Computed values

Q: What does r2SCAN+U give for trigonal sodium iron fluoride NaFe2F6 (space group P321) (remark: the magnetic order is undecided)?
A: The largest atomic magnetic moment is 4.09 μB, the saturation magnetic polarisation J_s is 0.10 T and the lowest energy among non-FM spin configurations, referenced to FM is -21 meV per magnetic atom.

Q: What does r2SCAN+rVV10 give for orthorhombic VOF (space group Pmn21)?
A: The formation energy per atom is -3.0 eV per atom.

Task: estimate the r2SCAN result for rhombohedral cesium vanadium fluoride CsVF3 (space group R-3m).
Answer: largest atomic magnetic moment 2.23 μB, saturation magnetic polarisation J_s 0.00 T and lowest energy among non-FM spin configurations, referenced to FM -101 meV per magnetic atom

Q: What does r2SCAN+rVV10 give for rhombohedral YH2Br (space group R-3m)?
A: The formation energy per atom is -1.3 eV per atom.

Q: What does HSE06 give for tetragonal silver yttrium telluride AgYTe2 (space group P-421m)?
A: The formation energy per atom is -1.1 eV per atom.

Q: What does the RPA on formation and cohesion (on PBEsol's orbitals) give for Pd2AgGa (space group Cmcm)?
A: The ACFDT-RPA formation energy is -0.46 eV per atom and the atomisation energy per atom within the random phase approximation (RPA) is 3.57 eV per atom.

Task: estimate the PBE result for trigonal europium aluminum fluoride Eu3Al2F12 (space group P-3).
Answer: formation energy per atom -3.6 eV per atom

Q: What does r2SCAN give for tetragonal uranium tantalum carbide UTa4C5 (space group I4/m)?
A: The largest atomic magnetic moment is 0.43 μB, the saturation magnetic polarisation J_s is 0.00 T, the absolute value of the spin polarization at E_F is 0.0 % and the lowest energy among non-FM spin configurations, referenced to FM is -19 meV per magnetic atom.